First-principles data

RPBE//rev-vdW-DF2 gives the reaction Cu(P(CH3)3)(acac)* → Cu(P(CH3)3)* + acac* on Al-terminated θ-CuAl2(001) precovered with 15.9 Al per nm² (1.83 nm² cell, acac: acetylacetonate) (remark: the saddle has no imaginary mode on a rigid slab; it binds differently on the clean surface; the clean surface's value is doubtful; the top lies below the separated reactants or products) a change in apparent activation energy relative to the clean surface, both measured from the gas phase of 0.34 eV.
CCSD(T)//ωB97X-D3(BJ) gives the gas-phase dissociation Ge(iPr)Cl3 → Ge(iPr)Cl2 + Cl (remark: not checked against measurements) a BDE(0 K) of 4.06 eV.
HSE06 predicts that a Mg substitutional on Si complexed with a C substitutional on N in beta-Si$_{3}$N$_{4}$ (charge 0, spin 1/2, on the N site with 3 Si at a mean 1.73 Å, about C1 symmetry, nucleus: Si with 3 N at 1.71 to 1.73 Å and 1 C at 1.91 Å, 1.91 Å from the atom with the most spin, the higher in isotropic coupling's size of 2 such) has a Voronoi spin population of the atom of 0.002 electrons, a s-orbital spin population in the atom's PAW sphere of -0.003 electrons, a p-projected spin magnetization within the atom's PAW sphere of -0.005 electrons and an atomic d spin population ρ$_{d}$ (PAW sphere) of 0.005 electrons.
r²SCAN gives an O atom (bonded to 3 In and 1 Zn; to 3 In without the defect; 3.60 Å from the defect) at an O vacancy (charge +2; the missing O was bonded to 3 In; nearest metals In at 1.9 Å, In at 2.1 Å, In at 3.0 Å, In at 3.6 Å and In at 3.7 Å) in a-InZnO (In:Zn = 5:1) (remark: not checked against measurements; a learned potential made the glass; includes a lasting rearrangement of the glass; without the cell's charged background, about 0.2 eV higher per unit of positive charge; with the core hole its sign may differ) an initial-state O 1s core-level binding energy shift relative to the O average in the defect-free film of 0.33 eV and a change in the atom's initial-state O 1s binding energy on introducing the defect of 0.36 eV.
optB88-vdW//rev-vdW-DF2 predicts that Si$_{3}$H$_{8}$(ads) on Si-terminated t-WSi$_{2}$(112) (O precoverage = 12.9 nm⁻²) (in-plane cell area 1.24 nm²) (remark: the same calculation in rev-vdW-DF2 missed its lab check on clean surfaces; the surface itself rearranges; it may split as it lands; may include a further rebuilding of the surface) has a binding energy to the surface (negative if bound) of -0.94 eV and a ΔΔE_ads vs. clean surface (positive = weaker binding) of -0.30 eV.
r2SCAN + T-matrix and Boltzmann transport predicts that a W substitutional on Al in AlSb (F-43m) (charge state +1, 2 unpaired electrons, free-carrier scattering neglected) (remark: this method missed its lab check on dopants that give free carriers; the defect's scattering is probably a little low; leaves out scattering by the defect's spin or reorientation) has a phonon thermal conductivity at 300 K and a defect density of 1 × 10¹⁷ cm⁻³ of 62.6 W/(m K), a κ$_{L}$ at 300 K with 1 × 10¹⁸ defects/cm³ of 60.7 W/(m K), a lattice heat conductivity for 1 × 10¹⁹ defects per cubic centimeter at 300 K of 48.5 W/(m K), a lattice contribution to the thermal conductivity at 300 K with 1 × 10²⁰ defects per cm³ of 22.5 W/(m K) and a phonon thermal conductivity at 300 K and a defect density of 1 × 10²¹ cm⁻³ of 7.24 W/(m K).
optB88-vdW//rev-vdW-DF2 predicts that Al(CH$_{3}$)$_{2}$Cl(a) → Al(CH$_{3}$)Cl(a) + CH$_{3}$(a), RuAl(110), Al/Ru termination (remark: this method puts whole depositions too far uphill) has a ΔE of reaction with adsorbates at infinite separation of -0.12 eV.
LAK on r2SCAN geometries gives a Ga atom (bonded to 5 O; 3.77 Å from the defect) at an O vacancy holding one H (charge -1; as H on metal; the missing O was bonded to 3 In and 1 Ga; nearest metals Ga at 1.8 Å, In at 2.2 Å, In at 2.4 Å, In at 2.7 Å and Ga at 2.8 Å) in a-InGaO (In:Ga = 1:2) (remark: such values missed their lab check; a learned potential made the glass; metals trap two of the electrons, and in HSE06 such forms are almost never as stable as charge +1; includes a lasting rearrangement of the glass) a ⁷¹Ga quadrupole coupling constant (C_Q) of -9.9 MHz.
RPBE//r2SCAN+rVV10 predicts that the reaction O-Zr(C5H5)(NMe2)2* + H2O → O-Zr(C5H5)(NMe2)(OH)* + HNMe2 (co-reactant's ligand exchange; following O-H* + ZrCp(NMe2)3 → O-Zr(C5H5)(NMe2)2* + HNMe2; the grafted Zr is bonded to two O of the surface) on amorphous InGaZnO4 with 6.9 OH per nm² (1.16 nm² cell) (remark: r2SCAN+rVV10 missed its lab check on barriers; a higher saddle may lie on the way; a lower path may exist; one patch of a glass that a learned potential made; the saddle may be that of another motion) has a barrier height referenced to the adsorbed state of 0.40 eV, a transition-state energy relative to the separated reactants of 0.11 eV and a ΔE‡_rev (adsorbed products) of 0.47 eV.
PBEsol on r2SCAN+rVV10 geometries predicts that a shorted capacitor of polar (Pca21) Hf0.5Zr0.5O2 (001) between W(110) electrodes (8 cation planes thick, ordered alloy, bcc W strained to fit the film, abrupt single-domain model, polarization counted from cubic fluorite, with Mo in place of the metal of the electrode's first plane at its top interface) (remark: not checked against measurements; such voltages were far off in lab checks, mostly with the wrong sign) has a built-in voltage V$_{bi}$ (top minus bottom electron barrier, D = 0) of -0.13 V.
r2SCAN with half a core hole gives an O atom (neighbours Zn at 1.88 Å (which has 4 O), Zn at 2.01 Å (5 O), In at 2.12 Å (6 O); 2.95 Å from the defect) at an O vacancy (charge +2; the missing O was bonded to 2 In and 1 Zn; nearest metals In at 2.1 Å, Zn at 2.4 Å, In at 3.0 Å, Zn at 3.0 Å and In at 3.2 Å) in amorphous In-Zn oxide (In:Zn = 2:1) (1 eV broadening, energy scale calibrated to ZnO's measured peak) (remark: not checked against measurements; a learned potential made the glass; includes a lasting rearrangement of the glass) an O K-edge absorption cross section at the 1st of 4 peaks of 1.07 Mb, an O K-edge absorption cross section at the 2nd of 4 peaks of 0.82 Mb, an O K-edge XANES intensity at the top of peak 3 of 4 (as a cross section) of 0.65 Mb and a maximum cross-section of the 4th of 4 peaks in the O K-edge absorption spectrum of 0.55 Mb.
r2SCAN with HSE06 band edges predicts that a Hf substitutional on Al in GaAl$_{3}$P$_{4}$ (P-43m) (ordered alloy) (remark: a further charge may be stable; this method missed its lab check) has a highest thermodynamically stable charge state of 1 e and a minimum stable charge state of 0.00 e.
ωB97X-D3(BJ) predicts that the gas-phase adduct of MoClF$_{3}$ with HF preceding protonolysis to MoF$_{4}$ and HCl (on the triplet surface) has a r_H–Cl (bond formed during the reaction) of 2.45 angstrom and a Mayer bond order of the new H–Cl bond made by the reaction of 0.05.
PBEsol ΔSCF on r2SCAN+rVV10 geometries predicts that a Si atom (bonded to H and 3 Cl, and to O of the surface) of intact adsorbed SiHCl3 on hydroxylated wurtzite ZnO(0001), with 5.6 bridging OH per nm² (coverage 0.92 per nm²) (remark: its lab check passed, but had no case like this; the slab has an unscreened polarization field; the slab's own field lowers the top's lines by roughly 0.2 eV against the substrate's; at best metastable, as a reacted form is lower; a bond of the surface opens) has a Si 2p3/2 core-level binding energy (CLBE, from the surface's pre-adsorption vacuum level, aligned to one measured peak) of 105.93 eV.
r²SCAN gives an O atom (bonded to 1 In, 1 Ga and 2 Zn; 3.15 Å from the defect) at an O vacancy with one H 3.4 Å away (charge -1; as H on metal; the missing O was bonded to 2 In, 1 Ga and 1 Zn; the metals nearest to the vacant site are In at 1.9 Å, In at 1.9 Å, In at 2.5 Å, Zn at 2.5 Å and Ga at 3.3 Å) in amorphous 3:1:1 indium-gallium-zinc oxide (remark: not checked against measurements; a learned potential made the glass; metals trap two of the electrons, and in HSE06 such forms are almost never as stable as charge +1; without the cell's charged background, about 0.2 eV higher per unit of positive charge; with the core hole its sign may differ) an initial-state O 1s core-level binding energy shift relative to the O average in the defect-free film of 0.11 eV and a change in the atom's initial-state O 1s binding energy on introducing the defect of 0.06 eV.
r2SCAN ΔSCF on r2SCAN+rVV10 geometries gives an F atom (bonded to C; one of 6 alike) of intact adsorbed hexafluoroacetylacetone (enol) on a-Si$_{2}$N$_{2}$O carrying 1.7 NH$_{2}$, 3.4 OH and 3.4 NH groups per square nanometre (0.85 nm⁻² coverage) (remark: its lab check passed, but had no case like this; one small patch, and a learned potential made the glass; the surface is metastable, as it has a lower form; at best metastable, as a reacted form is lower) a F 1s core-level binding energy (CLBE, from the surface's pre-adsorption vacuum level, aligned to one measured peak) of 693.22 eV.
r²SCAN predicts that C hopping between interstitial positions in cubic Sc$_{2}$O$_{3}$ (path: the lowest for long-range travel, charge -2) (remark: not checked against measurements) has a barrier height for migration of 1.95 eV.
DD-PBE0 on HSE06 geometries gives a F substitutional on O complexed with an Al substitutional on Hf in HfZrO$_{4}$ (Pc) (polar orthorhombic phase, Hf and Zr in alternate (001) planes, charge +1, spin 1/2, on the O site with 2 Hf and 1 Zr at a mean 2.11 Å, about C1 symmetry, nucleus: O with 1 Al at 1.88 Å and 2 Zr at 2.05 to 2.22 Å, 2.65 Å from the atom with the most spin) (remark: a lower, rearranged state exists) an isotropic hyperfine parameter a for ¹⁷O of -7.25 MHz, a uniaxial hyperfine constant b of the oxygen-17 nucleus (A∥ = a + 2b) of -6.90 MHz and a Voronoi spin population of the atom of 0.039 electrons.
RPBE on r2SCAN geometries gives Y diffusing by the vacancy mechanism in Ta (Im-3m) (occupying the Ta lattice site, associated with a missing Ta atom) (remark: the same calculation in r2SCAN missed its lab check on differences between solutes; may not be converged with the cell's size) an E$_{a}$ for diffusion, equilibrium c$_{v}$ of 2.86 eV and an activation energy of diffusion at a fixed vacancy concentration of -0.09 eV.
r²SCAN predicts that a P-on-In antisite defect complexed with a Mg substitutional on In in cubic InP (F-43m) (charge -1, C1 symmetry, local vibrational mode: the 6th highest of 14 found about its light atoms, mostly of atoms other than the defect's P and Mg, in a phonon gap) (remark: its lab check passed, but had no case like this; further local modes may be missing) has a harmonic frequency ω of 280 cm^-1.
r2SCAN+rVV10//rev-vdW-DF2 predicts that the reaction Ir(EtCp)(CO)2* + O* → Ir(EtCp)(CO)* + CO2* on Ir(111) precovered with 7.4 O per nm² (1.61 nm² cell) (remark: the same calculation in rev-vdW-DF2 missed its lab check on clean surfaces' barriers) has an energy barrier measured from the isolated adsorbed reactants of 1.87 eV.
optB88-vdW//rev-vdW-DF2 gives the reaction ZrCp2Cl2* + AlH3* → ZrCp2Cl* + AlH3Cl* on Al-terminated D023-ZrAl3(110) (remark: this method puts whole depositions too far uphill) a ΔE of reaction with adsorbates at infinite separation of -0.14 eV.
LAK on r2SCAN geometries predicts that an In atom (bonded to 5 O at 2.08 to 2.20 Å) in a-InZnO (In:Zn = 1:1) (defect-free, melt-quenched sample 6) (remark: such values missed their lab check, which had only other elements; a learned potential made the glass; the sign means little, as η is near 1) has a ¹¹⁵In NQCC (C_Q) of 143 MHz.
RPBE on rescaled r2SCAN geometries gives interstitial S in NbAl3 (I4/mmm) (under 1 bar each of H2S and H2, if no compound forms) (remark: not checked against measurements) a log10 of the equilibrium concentration of dissolved S in atoms per host atom at 100 °C of -56.0, a log10 of the equilibrium concentration of dissolved S in atoms per host atom at 400 °C of -32.4 and a log10 of the equilibrium concentration of dissolved S in atoms per host atom at 800 °C of -21.3.